## alpha-cristobalite SiO2 (101) surface carrying 4.9 × 10¹⁴ single silanols/cm², band of the O-H stretch of weakly hydrogen-bonded OH bonded to Si (the higher in wavenumber of 2 such; one mode per cell) at the reacting site after the step O-H* + MoCl5 → O-MoCl4* + HCl, cell area 1.6 nm²
r²SCAN+rVV10 results
remark: such values missed their lab check in r2SCAN+rVV10; the product may have lower forms; rough for a hydrogen-bonded group
Morse-corrected vibrational frequency: 3534 cm^-1

## GaN(10-10) with all Ga on-top sites singly occupied by NH2 and all N on-top sites by H, band of the N-H stretch of weakly hydrogen-bonded NH bonded to Ga and Si (one mode per cell) at the reacting site after the step N-H* + SiMe3(NMe2) → N-SiMe3* + HNMe2, cell area 1.0 nm²
r²SCAN+rVV10 results
remark: the product may have lower forms; rough for a hydrogen-bonded group
Morse-corrected vibrational frequency: 3246 cm^-1

## β-phase Si3N4 (0001) surface with areal densities of 6.0 NH2/nm² and 6.0 NH/nm², band of the symmetric N-H stretch of hydrogen-bonded NH2 bonded to Ru and Si (one mode per cell) at the reacting site after the step Ru(dmbd)(CO)3 → Ru(dmbd)(CO)2* + CO (dmbd = 2,3-dimethylbutadiene), cell area 1.5 nm²
r²SCAN+rVV10 results
remark: such values missed their lab check in r2SCAN+rVV10; the product may have lower forms; rough for a hydrogen-bonded group
Morse-corrected vibrational frequency: 3208 cm^-1

## amorphous InGaZnO4 with a surface OH density of 6.9 nm⁻², band of the O-H stretch of hydrogen-bonded OH bonded to two Zn (one mode per cell) at the reacting site before the step O-SiH2(NEt2)* + H2O → O-SiH2(OH)* + HNEt2 (earlier: SiH2(NEt2)2 binds at O-H and loses NEt2 as HNEt2), cell area 1.2 nm²
r²SCAN+rVV10 results
remark: such values missed their lab check in r2SCAN+rVV10; one small patch, and a learned potential made the glass; rough for a hydrogen-bonded group
Morse-corrected vibrational frequency: 3451 cm^-1